Computed values

We ran PBEsol on r2SCAN geometries on Hf diffusion via vacancies in orthorhombic zirconium disilicide (Cmcm) (substitutional on the Zr site, bound to V_Zr, lattice parameters c < a < b) (remark: the same calculation in r2SCAN missed its lab check) and found that its activation energy of diffusion at a fixed vacancy concentration is 5.50 eV.

We ran r2SCAN molecular dynamics on one impact of a neutral 50 eV Ar atom on Si0.5Ge0.5(100)-(2×1), with one Cl on each dimer atom (incident at 75° from the normal, on a line that passes 1.96 Å from Cl 2.0 Å above the top and 1.78 Å from Cl 1.9 Å above the top, slab at 0 K, depths below the host's highest atom, negative above it) (remark: one trajectory, not a mean) and found that its distance from the projectile to the nearest atom at 137.9 fs is 4.05 angstrom.

We ran HSE06 on Sc on Zr's site in monoclinic ZrO2 (P21/c) (charge 0, spin 1/2, about C1 symmetry, nucleus: Sc with 7 O at 2.06 to 2.35 Å, part of the defect, 2.2 Å from the atom with the most spin) (remark: transition-metal guests' couplings missed their lab check; a lower, rearranged state exists) and found that its ⁴⁵Sc principal hyperfine coupling constant (smallest in magnitude) is -11.6 MHz, its intermediate-magnitude principal value of the ⁴⁵Sc hyperfine tensor is -12.1 MHz, its principal ⁴⁵Sc hyperfine coupling constant (largest in magnitude) is -12.7 MHz and its ⁴⁵Sc contact hyperfine coupling due to core spin polarization is 1.25 MHz.

When the reaction of HfCl3I with HI to form HfCl2I2 and HCl in the gas phase is calculated with CCSD(T)//ωB97X-D3(BJ) (remark: the same calculation in ωB97M-V missed its lab check on activation energies; its basis overbinds saddles with such heavy atoms, so the barrier is probably too low), the ΔH‡(298 K) relative to separated reactants on the singlet surface is 34.9 kJ/mol.

We ran r2SCAN+rVV10 on r2SCAN geometries on an extra Ni atom in porous organosilicate glass (SiCOH) with two methyl groups to three Si (charge 0, mean over cells) (remark: not checked against measurements; the glass is a bond-switching model; a saddle is unconfirmed) and found that its barrier to diffuse 10 Å from its lowest-energy site is 1.50 eV.

We ran PBEsol on the band of the antisymmetric Si-N stretch of N bonded to Hf and two Si (one mode per cell) at the reacting site before the step N-H* + N-HfCl3* → (N)2HfCl2* + HCl (earlier: HfCl4 binds at N-H and loses Cl as HCl) on β-Si3N4(0001) with 6.0 NH2 and 6.0 NH per nm² (1.5 nm² cell) (remark: not checked against measurements; rough, from few k-points) and found that its per-cell infrared absorption intensity summed over x and y in the surface plane is 700 km/mol.

We ran r2SCAN+rVV10 on H-adsorbed GaN(10-10) (θ = 12.2 H/nm², initially adsorbate-free surface) (0.99 nm² surface cell) (remark: from a provisional projection) and found that its average ICOHP of the H-Ga bonds for added H coordinated to 1 Ga is -6.08 eV and its ICOBI_avg (H–Ga) for added H with 1 H–Ga bonds is 0.87.

We ran r2SCAN on r2SCAN+rVV10 geometries on a vacuum-separated HfO2 (100) slab containing 5 cation planes and constructed from the antipolar orthorhombic structure (space group Pbca) (orientation given in the axes of a 10.0 × 5.2 × 5.0 Å cell, both faces clean) (remark: not checked against measurements; it may have no barrier to the lower form; only metastable) and found that its surface formation energy (mean of both faces) is 2.2 J/m^2, its relative energy with the bulk monoclinic (P21/c) phase set to zero is 758.2 meV per cation and its vacuum-level difference ΔE_vac between the two sides (absolute value) is 0.23 eV.

When a Ga atom (bonded to 4 O; 3.47 Å from the defect) at an O vacancy holding one H (charge -1; as H on metal; the missing O was bonded to 1 In and 2 Ga; nearest metals Ga at 1.7 Å, Ga at 2.1 Å, Ga at 2.5 Å, In at 3.2 Å and In at 3.4 Å) in amorphous In-Ga-Zn oxide (In:Ga:Zn = 1:2:1) is calculated with r2SCAN (remark: such values missed their lab check; a learned potential made the glass; metals trap two of the electrons, and in HSE06 such forms are almost never as stable as charge +1; includes a lasting rearrangement of the glass), the ⁷¹Ga quadrupolar coupling constant C_Q is 17.4 MHz and the EFG asymmetry parameter η is 0.23.

When the O interstitial at the SiO2/Si0.5Ge0.5(001) interface (Si0.5Ge0.5 strained to Si) (3.7 Å into the amorphous SiO2 from interface 2, bonded to 1 O + 1 Si at charge 0, bonded to 2 Si at charge -2, Fermi level at the VBM of Si0.5Ge0.5, against O2 molecules) is calculated with r2SCAN (remark: one site in one model; its depth differs with its charge; not checked against measurements), the E_f (q = -1) is 0.62 eV.

When a vacancy on the Sn sublattice in rutile tin(IV) oxide (P42/mnm) (spin state with total moment 2 μB for defect charge -2 and 1 μB for defect charge -3) is calculated with HSE06 (remark: one charge is never the lowest (negative U); such energies were too low in their lab check), the vertical optical transition energy for electron ionization at q = -3 is 1.69 eV and the vertical emission energy for radiative hole capture at charge state -3 is 1.18 eV.

When an H atom (neighbours Zn at 1.72 Å (which has 3 O), Zn at 1.73 Å (3 O), In at 2.36 Å (5 O); nearest O at 2.63 and 2.69 Å) at an O vacancy holding two H (charge 0; as two H on metals; the missing O was bonded to 1 In, 1 Ga and 2 Zn; nearest metals Zn at 1.9 Å, Zn at 2.0 Å, In at 2.2 Å, Ga at 2.3 Å and Ga at 3.6 Å) in amorphous In-Ga-Zn oxide (In:Ga:Zn = 1:4:1) is calculated with LAK on r2SCAN geometries (remark: such values missed their lab check, which had only other elements; a learned potential made the glass; includes a lasting rearrangement of the glass), the ²H quadrupole coupling constant C_Q is -0.041 MHz and the EFG asymmetry parameter η is 0.53.

When the gas-phase reaction of MoO2F2 with (CH3)2NNH2 giving MoO2(CH3N(CH3)NH)F and HF is calculated with ωB97X-D3(BJ), the r_Mo–N (new bond in product 1) is 2.00 angstrom, the Mayer bond order of the new Mo-N bond in the first product is 1.28, the charge on Mo in the first product from Hirshfeld population analysis is 0.93 e, the H-F bond length in the second product (bond formed by the reaction) is 0.93 angstrom and the Mayer bond index for the H-F bond formed in the second product is 0.97.

When a lone Au atom adsorbed on Ti(0001) with both in-plane lattice constants expanded by 1.5% is calculated with PBEsol (remark: not checked against measurements), the lowest hopping diffusion barrier is 0.111 eV.

When Ga replacing Si near the interface of SiO2 on the polar Al0.25Ga0.75N surfaces (3.7 Å into a-SiO2 from interface 1, where SiO2 meets the metal-polar (0001) face of Al0.25Ga0.75N, site with 4 bonds to O) is calculated with r2SCAN (remark: one site in one model; shallow levels aren't counted), the stable charge from the valence band maximum to the conduction band minimum of Al0.25Ga0.75N is -1 e.

We ran HSE06 on N at a substitutional site adjacent to a vacancy in diamond-cubic germanium (at the measured lattice, charge -2, spin 1/2, about Cs symmetry, nucleus: Ge with 4 Ge at 2.45 to 2.47 Å, 4.32 Å from the atom with the most spin, mean of 2 alike) (remark: probably depends on the cell's size; sensitive to the k-mesh) and found that its ∫(ρ↑ − ρ↓) dV over the atom's Voronoi cell is 0.016 electrons, its integrated s spin density inside the atomic PAW sphere is 0.002 electrons and its p contribution to the site's PAW-sphere spin magnetisation is 0.009 electrons.

We ran PBEsol on Ag on Nb's site at the 1/2⟨111⟩ 71° mixed dislocation in Nb (Im-3m) (Burgers vector 1/2⟨111⟩, line along ⟨111⟩, glide plane (110), one defect per 8.5 Å of line) (remark: the same calculation in r2SCAN missed its lab check in other metals; only the best place tried, as it's hardly bound or is repelled) and found that its binding energy to the dislocation (positive = attractive) is 0.01 eV.

When a C atom (bonded to H and 2 C, and to 2 Mo of the surface; one of 2 alike) of intact adsorbed CpH on bare Mo(110) (coverage 0.89 per nm²) is calculated with PBEsol ΔSCF on r2SCAN+rVV10 geometries (remark: its lab check passed, but had no case like this), the EB(C 1s) (EF = 0, calibrated to one experimental line) is 284.47 eV.

When Hf0.75Zr0.25O2:Mg (Pca2₁, 3.12% cation-site substitution, 1.56% of O sites vacant for charge balance) (fully relaxed, single Hf23Zr8MgO63 SQS) is calculated with PBEsol (remark: not checked against measurements), the a is 5.227 angstrom, the b-axis length is 5.024 angstrom and the c is 5.060 angstrom.

When the reaction of RuCl4 with HCOOH to form Ru(HCOO)Cl3 and HCl in the gas phase is calculated with transition-state theory with Eckart tunneling on ωB97M-V//ωB97X-D3(BJ) (remark: this method missed its lab check on rates; a ground state's spin is unsure; needs a change of spin, so may be far slower; another path, which needs no crossing of spins, may set the rate), the log_10 P_rxn per collision (triplet PES, T = 100 °C, high-pressure limit) is -8.1, the log_10 P_rxn per collision (triplet PES, T = 200 °C, high-pressure limit) is -7.3, the log_10 P_rxn per collision (triplet PES, T = 300 °C, high-pressure limit) is -6.7 and the log_10 P_rxn per collision (triplet PES, T = 400 °C, high-pressure limit) is -6.3.

We ran CCSD(T)//ωB97X-D3(BJ) on the appearance of F⁺ from gaseous TiF4(C2H4) under electron impact (co-products: TiF3(C2H4) + 2 e⁻) (remark: not checked against measurements; some of this molecule's thresholds have a large triples correction) and found that its reaction threshold energy from thermochemistry at 0 K is 22.70 eV.

We ran rev-vdW-DF2 on CCHC* dissociation into CHC* and C* on Rh(111) with 6.0 preadsorbed N atoms per nm² (surface cell area 1.01 nm²) (remark: the layer has a lower arrangement that the search missed) and found that its C–C separation in the transition state of the bond undergoing scission is 2.38 angstrom, its magnitude of the imaginary vibrational wavenumber at the saddle point, slab kept rigid is 102 cm⁻¹, its Q_ads^TS (Bader, net) is -0.56 e and its ZPE correction to Ea,fwd is -0.10 eV.

When H trapped at a vacancy in Ta (P42/mnm) (the lowest of the inequivalent Ta sites, H next to 4 Ta) is calculated with RPBE on rescaled r2SCAN geometries, the binding energy of interstitial hydrogen to the vacancy excluding ZPE (positive for attraction) is 0.22 eV and the trapping energy of interstitial hydrogen at the vacancy (positive if trapping is favourable, including r2SCAN zero-point energy) is 0.28 eV.

We ran HSE06 on r2SCAN geometries on an In atom (bonded to 4 O; 3.47 Å from the defect) at interstitial H (charge -1; as H on metal; nearest metals In at 1.8 Å, In at 1.8 Å, In at 3.2 Å, In at 3.5 Å and In at 3.6 Å) in non-crystalline In-Zn oxide of metal composition In:Zn = 2:1 (remark: such values missed their lab check, which had only other elements; a learned potential made the glass; usually not the lowest form at this charge; includes a lasting rearrangement of the glass) and found that its indium-115 quadrupolar coupling C_Q is 251 MHz.

When Σ3 (111)[1-10] symmetric tilt grain-boundary diffusion of the substitutional Ti–vacancy pair, vacancy on Ni sites, in CsCl-type NiAl is calculated with RPBE (remark: not checked against measurements; the defect's lowest form includes an antisite, and might come apart; a path might leave an antisite behind; a lower path may exist), the migration energy barrier in the [1-10] direction is 2.16 eV, the migration energy barrier in the [11-2] direction is 2.16 eV, the minimum migration barrier over directions, relative to the bulk value is -0.31 eV and the migration barrier in the easiest direction minus the bulk's, plus the segregation energy is -1.36 eV.

We ran r2SCAN on r2SCAN+rVV10 geometries on an N atom (in N2, which has no bond to the surface; bonded to N; one of 2 alike) of reacted N2O (split into N2 (with no bond to the surface) and O (on P)) on bare InP(110) (coverage 0.68 per nm²) (remark: other products may be lower) and found that its Bader charge on N in the ground state is 0.35 e.

We ran PBEsol on HSE06 geometries on S on Si's site next to Te on Si's site in diamond cubic Si (Fd-3m) (charge +1, spin 1/2, about Cs symmetry, nucleus: Si with 4 Si at 2.35 to 2.37 Å, 3.75 Å from the atom with the most spin, mean of 2 alike) (remark: probably depends on the cell's size; sensitive to the k-mesh) and found that its ∫(ρ↑ − ρ↓) dV over the atom's Voronoi cell is 0.012 electrons.

We ran r2SCAN on B interface diffusion at the Rh(111) ∥ α-quartz SiO2(0001) CSL interface (O-terminated) (periodic interface cell with 13:4 surface cells, 13.9° between the lattices, SiO2 strain -1.5% × -1.5%) (remark: this method missed its lab check; an idealized interface; metastable, as the host can rebuild around the defect; a path might leave an antisite behind; some host atoms leave their sites in the lowest form) and found that its interstitial B migration energy along [-101] is 1.37 eV and its interstitial B migration energy along [1-21] is 1.37 eV.

We ran harmonic transition-state theory on RPBE//rev-vdW-DF2 on the reaction NbF5* → NbF4* + F* on Si-terminated NbSi2(10-12) precovered with 5.2 I per nm² (1.53 nm² cell) (remark: the saddle is mainly another motion than the bond's breaking; may be too fast, as any rise to the separated fragments isn't counted; the reactant is unbound in this method, so this means little) and found that its log10 of the rate constant of the forward reaction in s⁻¹ at 200 °C is 10.5, its log10 of the rate constant of the forward reaction in s⁻¹ at 300 °C is 10.8 and its log10 of the rate constant of the forward reaction in s⁻¹ at 400 °C is 11.0.

We ran HSE06 on a Hf substitutional on Al adjacent to a native O interstitial in corundum (aluminum(III) oxide) (charge 0, spin 1/2, about C1 symmetry, nucleus: O with 4 Al at 1.86 to 1.98 Å, 2.27 Å from the atom with the most spin) (remark: this charge is never the stable one) and found that its principal component of A(¹⁷O) with the smallest absolute value is -14.8 MHz, its principal component of A(¹⁷O) with the second-largest magnitude is -14.8 MHz, its principal component of A(¹⁷O) with the largest absolute value is -34.6 MHz and its core-polarization contribution to the ¹⁷O isotropic hyperfine coupling constant is 4.94 MHz.

We ran PBEsol ΔSCF on r2SCAN+rVV10 geometries on an F atom (bonded to Mo; 3.0 Å above the adsorbate-free surface's top heavy atom) of intact adsorbed MoF6 on bare CoSi2(111), ending in a Si-Co-Si trilayer (coverage 0.91 per nm²) (remark: its lab check passed, but had no case like this; partly dissociated, with a bond stretched by over 18%; at best metastable, as a reacted form is lower) and found that its EB(F 1s) (EF = 0, calibrated to one experimental line) is 683.90 eV.

When the reaction Al(CH3CH(CH2)CH3)I2* → Al(CH3CH(CH2)CH3)I* + I* on Al/Cu-terminated η2-CuAl(001) (axes b < c < a) is calculated with harmonic transition-state theory on optB88-vdW//rev-vdW-DF2 (remark: the same calculation in rev-vdW-DF2 missed its lab check on barriers; no saddle was found on the path), the log10 of the rate constant of the forward reaction in s⁻¹ at 200 °C is 9.7, the log10 of the rate constant of the forward reaction in s⁻¹ at 300 °C is 10.5, the log10 of the rate constant of the forward reaction in s⁻¹ at 400 °C is 11.1, the log10 of the reverse rate constant in s⁻¹ at 300 °C, per site at unit coverages is 11.8 and the log10 of the reactive sticking coefficient at 300 °C is 0.0.